First-principles data

Within r2SCAN meta-GGA, cleavage through a sheet of Cu on Ti sites in the (100) plane of TiN in Fm-3m, no. 225 (1 Cu per 4 primitive 2D cells (2.79 nm⁻²), neutral cell, 2.12 Å interlayer gap at the cut, mixed Ti/N termination on both sides, Cu at the relaxed free surface after fracture) is found to have a QTAIM atomic charge q(Cu) of 0.73 e, a d_min(Cu-N) of 2.052 Å and a z(Cu) − z(topmost host atom) of 0.18 Å.

A surface Cu atom (bonded to H and 2 O; 0.6 Å below the adsorbate-free surface's top heavy atom) beside reacted SiH4 (split into SiH3 (on Cu and O) and H (on Cu)) on clean (111)-oriented Cu2O surface (surface concentration Γ = 0.81 nm⁻²) was studied in r2SCAN on r2SCAN+rVV10 geometries (remark: another termination may be more stable; the surface is metastable, as it has a lower form; includes a rearrangement of the slab; other products may be lower), where its Bader atomic charge q(Cu) in the electronic ground state equals 0.54 e and its Bader charge of Cu with the core hole (hole charge included) equals 1.07 e.